Computed values

* Cl diffusion along the Σ11 (113)[1-10] symmetric tilt grain boundary in fcc Au: GGA-PBEsol (remark: the same calculation in r2SCAN missed its lab check) migration barrier of the pair of substitutional Cl and a vacancy on Au sites (along [1-10]) 0.89 eV, migration barrier of the pair of substitutional Cl and a vacancy on Au sites (along [33-2]) 1.25 eV, migration barrier of the Cl interstitial or interstitialcy (along [1-10]) 0.37 eV, migration barrier of the Cl interstitial or interstitialcy (along [33-2]) 0.47 eV